First-principles data

Calculations on lithium diffusion via vacancies in cubic ZrC (zirconium carbide) (No. 225) (substitutional on the Zr site, paired with a Zr vacancy, chemical potentials limited by the elemental phases or spontaneous vacancy formation, competing compounds neglected) with PBEsol on r2SCAN geometries (remark: the same calculation in r2SCAN missed its lab check; diffusion in real samples may be far faster) yield a Q with thermal equilibrium vacancies (Zr-rich limit) of 9.42 eV and a Q with thermal equilibrium vacancies (C-rich limit) of 8.45 eV.
Calculations on gaseous Mg(EtCp)F (name: (ethylcyclopentadienyl)fluoromagnesium) with binary-encounter-Bethe (BEB) theory on G0W0 levels//ωB97X-D3(BJ) (remark: not checked against measurements) yield a total ionisation cross section σ_ion for 70 eV electrons of 20.6 Å², a total ionisation cross section σ_ion for 100 eV electrons of 20.1 Å², a total ionisation cross section σ_ion for 200 eV electrons of 16.0 Å², a total ionisation cross section σ_ion for 500 eV electrons of 9.43 Å² and a total ionisation cross section σ_ion for 1000 eV electrons of 5.73 Å².
With ωB97M-V/C-PCM//B3LYP-D4 with no outer waters and a literature proton hydration energy, we obtain for the reaction [TiO(C3H4O4)(H2O)4]²⁺ ⇌ [TiO(C3H3O4)(H2O)3]⁺ + H2O + H⁺ in aqueous solution (ligand, in any protonation state: malonate) (remark: the same calculation in ωB97M-V/SMD missed its lab check) a pK_a at 25 °C of -12.4.
With ωB97M-V/SMD//B3LYP-D4, we obtain for the aqueous cleavage of the Si-O bond of Si(OSi(OH)3)F2-OSi(OH)3 (a cluster model of SiO2) by H3PO4 (with 3 extra explicit water molecules and 1 M etchant, via an associative route) (remark: this method missed its lab check) a G_rel of the reactant complex (RC) at 25 °C, with the infinitely separated reactants set to zero of 9.8 kJ/mol and a free energy ΔG of the reaction intermediate referenced to infinitely separated reactants (adduct, 25 °C) of 8.9 kJ/mol.
Calculations on the band of the O-H stretch of hydrogen-bonded OH bonded to two Al (the higher in wavenumber of 2 such; one mode per cell) at the reacting site after the step O-H* + HfCl4 → O-HfCl3* + HCl on a-Al2O3 with 7.2 surface OH sites per nm² (1.1 nm² surface cell) with DFT (PBEsol) (remark: not checked against measurements; one small patch, and a learned potential made the glass; other bonds also changed, which the equation doesn't show; the product may have lower forms; rough, from few k-points) yield an integrated IR absorption intensity per cell, summed over both in-plane polarisations of 230 km/mol.
With rev-vdW-DF2//r2SCAN+rVV10, we obtain for the reaction Zr* + 4 F* + 2 Ga(NMe2)3(g) → Zr vacancy + ZrF2(NMe2)2(g) + 2 GaF(NMe2)2(g) at a top Zr atom (originally bonded to 6 F) on ZrF4 in amorphous form (1.39 nm² supercell) (remark: r2SCAN+rVV10 missed its lab check on which materials etch; one site of one small amorphous model) an overall reaction energy per atom removed of 3.23 eV.
Calculations on Ti–N bond cleavage in TiF3-NHTi(OH)3 (a cluster model of an oxidized titanium nitride surface) by HF in aqueous solution (plus 3 explicit H2O, etchant conc. 1 M, route beginning with attachment of the incoming group to the metal) with ωB97M-V/SMD//B3LYP-D4 (remark: this method missed its lab check; includes the metal's uptake of water; the metal may hold too few waters; forms with a further bridge, which can be much lower, were left out) yield an electronic energy change on forming the reactant complex from the isolated reactants of -161.4 kJ/mol, an electronic energy of TS1 (Ti–F bond formation and H transfer) relative to the separated reactants of -129.1 kJ/mol, an electronic energy, with respect to the isolated reactants, of the intermediate with the bond unbroken and a new group other than H2O bound to the metal centre of -200.9 kJ/mol, an electronic energy of TS2 (Ti-N bond cleavage) relative to the separated reactants of -154.7 kJ/mol and a ΔE_elec of the product complex vs. separated reactants of -244.3 kJ/mol.
With BEEF-vdW on rescaled rev-vdW-DF2 geometries, we obtain for outward diffusion of H at the Co/Si-terminated CoSi2(110) surface (1.2 H atoms/nm², from its most stable site 2.15 to 4.3 Å deep to that up to 2.15 Å deep) (remark: not checked against measurements; not the effective barrier, as the route passes a lower minimum that would trap the atom) a saddle-point energy relative to the initial site, ZPE not included of 0.20 eV.
Calculations on Zr(Zn) in cubic ordered Mg0.125Zn0.875Se (No. 216) (ordered alloy, Wyckoff position 4b, coordinated by 4 Se at an average distance of 2.47 Å) with DFT (r2SCAN) yield a r_min(Zr–Se), charge state q = +2 of 2.56 Å, an off-center displacement of Zr (charge state +2) of 0.05 Å, a r_min(Zr–Se), charge state q = +1 of 2.63 Å, an off-center displacement of Zr (charge state +1) of 0.03 Å, a r_min(Zr–Se), charge state q = 0 of 2.68 Å and an off-center displacement of Zr (charge state 0) of 0.01 Å.
Calculations on Si2Cl6 adsorbed on Co/Si-terminated CoSi(100) precovered with 2.6 acac per nm² (1.56 nm² cell, acac: acetylacetonate) with RPBE//rev-vdW-DF2 (remark: a rough estimate, and no saddle) yield a molecular penetration barrier of the covering layer, gas-phase reference of 1.94 eV.
Calculations on an O atom (bonded to 1 In and 2 Zn; 3.53 Å from the defect) at an O vacancy holding one H (charge -1; as H on metal; the missing O was bonded to 1 In, 1 Ga and 1 Zn; nearest metals Ga at 1.5 Å, Zn at 1.9 Å, In at 2.0 Å, Zn at 3.4 Å and Zn at 3.7 Å) in a-InGaZnO (In:Ga:Zn = 2:1:2) with DFT (r2SCAN) (remark: not checked against measurements; a learned potential made the glass; it may ionize in a larger cell; metals trap two of the electrons, and in HSE06 such forms are almost never as stable as charge +1; without the cell's charged background, about 0.2 eV higher per unit of positive charge; with the core hole its sign may differ) yield an O 1s binding energy shift in the initial-state approximation, relative to the O mean in the pristine film of -0.42 eV and an initial-state ΔBE(O 1s) vs. the same atom without the defect of -0.04 eV.
With hybrid DFT (HSE06), we obtain for a Zn(Al)-S(N) pair in AlN (aluminum nitride) (charge +1, spin 1/2, about Cs symmetry, nucleus: N with 4 Al at 1.89 to 1.90 Å, 2.91 Å from the atom with the most spin, mean of 2 alike) a principal component of A(¹⁴N) with the smallest absolute value of -0.22 MHz, an intermediate-magnitude principal value of the ¹⁴N hyperfine tensor of -0.26 MHz, an A(¹⁴N) principal value (largest in magnitude) of 8.70 MHz and a core polarisation term of the ¹⁴N isotropic HFCC of -2.87 MHz.
Calculations on a Zn atom (bonded to 3 O; to 4 O without the defect; 1.68 Å from the defect) at an O vacancy (charge 0; the missing O was bonded to 2 In and 2 Zn; nearest metals In at 1.4 Å, Zn at 1.7 Å, In at 2.6 Å, Zn at 2.7 Å and Zn at 3.0 Å) in amorphous indium-zinc oxide (1:1 In:Zn) with DFT (r2SCAN) (remark: such values missed their lab check; a learned potential made the glass; it may ionize in a larger cell) yield a ⁶⁷Zn quadrupolar coupling constant C_Q of 25.7 MHz and a quadrupolar asymmetry parameter η_Q of 0.39.
With HSE06 ΔSCF on r2SCAN geometries, we obtain for an In atom (with a share of the trapped electrons; neighbours O at 2.10, 2.13, 2.17 and 2.24 Å; nearest metal In at 2.99 Å; 2.02 Å from the defect) at an O vacancy (charge 0; the missing O was bonded to 3 In; nearest metals In at 1.7 Å, In at 2.0 Å, In at 2.2 Å, In at 3.2 Å and In at 3.3 Å) in amorphous indium-gallium oxide (2:1 In:Ga) (remark: not checked against measurements; a learned potential made the glass) an In 3d core-level binding energy shift relative to the In average in the defect-free film of 0.03 eV.
Calculations on the gas-phase insertion pathway from BBr3 + SiF2 to BBr2SiBrF2 with r2SCAN-D4//ωB97X-D3(BJ) yield a H(products) − H(reactants) at 298 K of -168.8 kJ/mol.
Calculations on the C2H2 adsorbate on Ir(100) with rev-vdW-DF2 (remark: this method missed its lab check) yield an adsorption energy, with more negative values meaning stronger binding of -3.71 eV and an E_form using CH4 gas and H2 gas as references of 0.79 eV.
With HISS, we obtain for a-SnO2:H_i (E_F at the CBM, referenced to ½H2) (remark: a learned potential made the glass; not checked against measurements) a sample-to-sample standard deviation of the lowest-energy-site formation energy, charge state +1 of 0.15 eV and a standard deviation among samples of the energy of formation at the energetically most favourable site for charge -1, considering only hydridic H at charge -1 of 0.34 eV.
With RPBE on rescaled rev-vdW-DF2 geometries, we obtain for a single Ni dopant replacing a host atom 3.0 Å under the Mo(100) surface (remark: the same calculation in rev-vdW-DF2 missed its lab check on pure metals) a formation energy of substitutional Ni with respect to elemental solid Mo and ferromagnetic bulk Ni of 0.86 eV.
Calculations on a H(i)-Ta(Hf) pair in o-hafnium oxide (No. 29) (charge -3, C1 symmetry, local vibrational mode: the 2nd highest of 3) with PBEsol at r2SCAN's lattice yield a harmonic frequency of 1256 1/cm.
With DFT (r2SCAN), we obtain for rs-GaN with 4.17 cation% Ca and 4.17 cation% Sn (unstressed, disorder represented by a single Ga44Ca2Sn2N48 quasirandom cell) (remark: the same calculation in r2SCAN+rVV10 missed its lab check) a ΔE relative to wurtzite of 836.8 meV per formula unit.
With binary-encounter-Bethe (BEB) theory on G0W0 levels//ωB97X-D3(BJ), we obtain for gaseous ZnMe(SiCl3) (name: methyl(trichlorosilyl)zinc) (remark: not checked against measurements) a total ionisation cross section σ_ion for 70 eV electrons of 19.2 Å², a total ionisation cross section σ_ion for 100 eV electrons of 18.5 Å², a total ionisation cross section σ_ion for 200 eV electrons of 14.7 Å², a total ionisation cross section σ_ion for 500 eV electrons of 8.81 Å² and a total ionisation cross section σ_ion for 1000 eV electrons of 5.43 Å².
With RPBE//r2SCAN+rVV10, we obtain for the reaction NH2N(CH3)2(g) → NH2* + N(CH3)2* (dissociative adsorption; NH2 goes to the In rest atom and N(CH3)2 to the In adatom) at an adatom and the nearest rest atom (bare In and bare In) on clean InN(0001) surface with indium adatoms in a (2×2) arrangement (1.30 nm² supercell) (remark: r2SCAN+rVV10 missed its lab check on barriers; its electronic state is in doubt; the surface has already gained unpaired spins) a surface reaction barrier from the adsorbed reactant, E_act of 0.71 eV.
With hybrid DFT (HSE06), we obtain for In on P's site in zinc-blende InP (F-43m) (charge +1, spin 3/2, about Td symmetry, nucleus: In with 4 P at 2.55 to 2.57 Å, 6.49 Å from the atom with the most spin, mean of 12 alike) a Voronoi spin population of the atom of 0.013 electrons, an atomic s spin population ρ_s (PAW sphere) of 0.003 electrons, a PAW-sphere p spin population of the atom of 0.010 electrons and an atomic d spin population ρ_d (PAW sphere) of 0.004 electrons.
Calculations on interstitial Mn in AlSb (F-43m) with hybrid DFT (HSE06) (remark: the guest may have taken a host atom's site) yield a r_min(Mn–Al), charge state q = -1 of 2.51 Å.
Calculations on P on Si's site in Si2N2O (Cmc21) (charge -1, C1 symmetry, local vibrational mode: the only one, mostly of atoms other than the defect's P, in a phonon gap) with HSE06 at r2SCAN's lattice (remark: its lab check passed, but had no case like this) yield a harmonic frequency of 837 1/cm.
Calculations on interstitial Si in amorphous Ir45Ta55 (seeded in the largest open-volume sites and relaxed, site-averaged) with DFT (r2SCAN) (remark: this method missed its lab check; a learned potential made the glass; single hops understate the barrier to diffusion) yield a minimum single-hop barrier of 1.31 eV.
With DFT (PBEsol), we obtain for randomly placed Ir atoms on Rh sites in Rh (Fm-3m) (5.8 per 100 lattice sites) a ρ_calc of 13.3 g/cm^3 and a volume change relative to the perfect crystal with the same number of lattice sites (uncertainty at least 0.5 percentage points) of 0.3 %.
Calculations on Ru(Sc) in cubic scandium oxide (No. 206) (at the 8a Wyckoff position, CN = 6 (O), d_avg = 2.12 Å, growth conditions most favourable for incorporation, Δμ(Ru) = 0 eV, Δμ(Sc) = -6.96 eV, zero = pure element) with r2SCAN with HSE06 band edges (remark: an unsure finite-size correction; not checked against measurements) yield a formation energy in the +4 charge state with the Fermi level at the valence band maximum of -4.28 eV.
Calculations on a surface Zn atom (bonded to 3 O; 1.5 Å below the adsorbate-free surface's top heavy atom) beside intact adsorbed MoF6 on hydroxyl-covered wurtzite-type ZnO(0001) bearing 5.6 bridge-bonded OH groups per square nanometer (surface concentration Γ = 0.92 nm⁻²) with r2SCAN on r2SCAN+rVV10 geometries (remark: the slab has an unscreened polarization field; partly dissociated, with a bond stretched by over 18%; a bond of the surface opens) yield a ground-state QTAIM charge of Zn of 1.26 e and a final-state Bader charge of Zn, including the core-hole charge of 1.81 e.
Calculations on the oxygen monovacancy in the near-interface region of HfO2/SiO2 on (001) Si0.75Ge0.25 under Si-matched in-plane strain (1.3 Å into the amorphous SiO2 from interface 1, the upper (001) face of Si0.75Ge0.25 against SiO2, at a site bonded to 2 Si, Fermi level at the VBM of Si0.75Ge0.25, against O2 molecules) with hybrid DFT (HSE06) (remark: one site in one model; not converged with the cell's size; not checked against measurements) yield an E^f (q = +2) of 6.77 eV and an E^f (q = +1) of 6.92 eV.
Calculations on an Al(Y)-Al(Y) pair in cubic yttrium oxide (No. 206) (charge +1, spin 1/2, on the Y site with 6 O at a mean 2.28 Å and the Y site with 6 O at a mean 2.28 Å, about C1 symmetry, nucleus: Al with 4 O at 1.82 to 1.88 Å, part of the defect, 3.02 Å from the atom with the most spin) with hybrid DFT (HSE06) (remark: a lower, rearranged state exists; the isotropic part lacks core polarization) yield a smallest-magnitude principal value of the ²⁷Al hyperfine tensor of -3.85 MHz, an aluminum-27 A-tensor principal value ranked second by magnitude of -4.82 MHz and a largest-magnitude principal value of the ²⁷Al hyperfine tensor of -5.13 MHz.
With rev-vdW-DF2//r2SCAN+rVV10, we obtain for the ligand transfer F* + AlH(CH3)2 → H* + AlF(CH3)2, which hands H to a top Ga atom (originally bonded to 3 F and 2 O) on fluorine-passivated β-Ga2O3(010) with 11.6 fluorine atoms per nm² (1.37 nm² supercell) (remark: not checked against measurements; the surface is metastable, as it has a lower form) an energy of the most strongly bound state found relative to the separated reactants of -3.11 eV and a ΔE_reaction, most strongly bound state found to noninteracting products of 1.82 eV.